Computed values

Calculations on Sc3Zr3TiN8 (R-3m) with r²SCAN yield an abs. cross section per particle volume (small sphere in water, 400–700 nm) of 6.2 μm²/μm³ and an abs. cross section per particle volume (small sphere in water, 700–1350 nm) of 16 μm²/μm³.
Calculations on CuOsO4 (P2/c) with HSE yield a maximum absolute local magnetic moment on Os (atomic-sphere integration) of 0.77 Bohr magnetons and a maximum absolute local magnetic moment on Cu (atomic-sphere integration) of 0.71 Bohr magnetons.
Calculations on Fe14ZnAl (P4/mmm) with r²SCAN yield a J_s of 2.20 T and a spin polarization of the density of states at the Fermi level of -46 %.
With r²SCAN, we obtain for ScMg5Ag4 (P4/mmm) a width of the energy range where the principal components of Re ε differ in sign of 0.00 eV and a mean imaginary part of the interband dielectric function from 800 to 2500 nm of 35.
Calculations on Ag2CoMnCl6 (R3) with r2SCAN+U yield a site-projected magnetic moment of Co of -2.67 Bohr magnetons and a site-projected magnetic moment of Mn of 4.48 Bohr magnetons.
Calculations on TiMnNi2Ir2Al2 (P-4m2) with r²SCAN yield a Drude plasma energy ħΩ_p of 4.22 eV, a √⟨v_F²⟩ of 4.84 ×10⁵ m/s, a ρ·λ of 13.9 ×10⁻¹⁶ Ω m², an ω_p,min of 3.50 eV, an ω_p,max of 5.37 eV and a best-axis ρλ of 8.52 ×10⁻¹⁶ Ω m².
With r²SCAN, we obtain for PdIn2Sn2 (I4_1/amd) a width of the energy range where the principal components of Re ε differ in sign of 0.00 eV and a mean imaginary part of the interband dielectric function from 800 to 2500 nm of 61.
With r²SCAN, we obtain for MgCo2Si (P4/mmm) a real part of the relative permittivity at 633 nm of -1.9 and an imaginary dielectric function ε_2(633 nm) of 23.
Calculations on ScTiRhIr (F-43m) with r²SCAN yield a Sc–Ir nearest-neighbor distance of 2.73 Å, a Sc–Rh nearest-neighbor distance of 2.73 Å and a Ti–Rh nearest-neighbor distance of 2.73 Å.
Calculations on CoIrSb2 (P-3m1) with r²SCAN yield a modulus of the antimony nuclear quadrupole coupling e²Qq/h of 97.2 MHz and a highest pure quadrupole resonance frequency of antimony of 29.1 MHz.
Calculations on Tl2AgCuCl6 (I4/mmm) with r2SCAN+U+rVV10 yield a maximum integrated spin magnetization within an atomic sphere of 0.29 Bohr magnetons.
With r²SCAN, we obtain for NbFe2Ni9 (P4/mmm) a Nb 4d electron count per atom (filled states) of 4.4, an E_F-referenced center of mass of the occupied Nb 4d partial DOS of -3.68 eV, a Fe 3d electron count per atom (filled states) of 6.5, an E_F-referenced center of mass of the occupied Fe 3d partial DOS of -3.91 eV, a Ni 3d electron count per atom (filled states) of 8.8 and an E_F-referenced center of mass of the occupied Ni 3d partial DOS of -2.41 eV.
With r2SCAN+U, we obtain for manganese(II,III) oxide (Mn3O4) (I4_1/a) an electron effective mass in the ab plane of 2.6 mₑ and an electron effective mass along [001] of 5.4 mₑ.
Calculations on Sc2PtAlS (P4/nmm) with r²SCAN yield a Sc 3d partial density of states at the Fermi level per eV per Sc atom of 0.78, a Pt 5d partial density of states at the Fermi level per eV per Pt atom of 0.31, an Al 3p partial density of states at the Fermi level per eV per Al atom of 0.41 and a S 3p partial density of states at the Fermi level per eV per S atom of 0.049.
With r²SCAN, we obtain for Ni2Pd13 (P-1) an atomic volume of 14.5 Å³/atom.
With r²SCAN, we obtain for SrZn3Al (I4mm) a modulus of the aluminum nuclear quadrupole coupling e²Qq/h of 2.38 MHz and a highest pure quadrupole resonance frequency of aluminum of 0.714 MHz.